First-principles data

At the ωB97M-V/SMD//B3LYP-D4 level, Si–O bond scission in aqueous SiF₃-OSiH₃, a molecular model of SiO₂, by H2O with the aid of HF (3 added explicit waters, c(etchant) = 1 mol/L, associative path instead of the lowest path located) (remark: this method missed its lab check) shows a Gibbs free energy barrier at 25 °C (largest rise from the reactants or any preceding minimum) of 46.9 kJ mol⁻¹.